4H-SiC, (P_Si–Ti_Si) defect complex, 4H polytype, charge +1, C1 symmetry, atom: the defect's P, with 4 C as neighbours | HSE06 at r²SCAN's lattice | highest local vibrational mode (LVM) frequency with only this atom allowed to move 540 1/cm